First-principles data

r2SCAN+rVV10 predicts that a shorted capacitor of polar (Pca21) Hf0.5Zr0.5O2 (001) between W(110) electrodes (8 cation planes thick, ordered alloy, bcc W strained to fit the film, abrupt single-domain model, polarization counted from cubic fluorite, with Mo in place of all the outermost cations and 1 O added for each outermost cation at its top interface, polarized away from the top interface, at the interface that the polarization points away from) (remark: not checked against measurements; the film reconstructed here) has an areal density of contacts between oxygen in the film and tungsten in the electrode of 32.8 per nm², a closest O(film)···W(electrode) contact of 1.98 angstrom, an average O–W contact length (O in the film, W in the electrode) of 2.13 angstrom, an areal density of contacts between molybdenum in the film and tungsten in the electrode of 22.7 per nm², a closest Mo(film)···W(electrode) contact of 2.81 angstrom and an average Mo–W contact length (Mo in the film, W in the electrode) of 3.43 angstrom.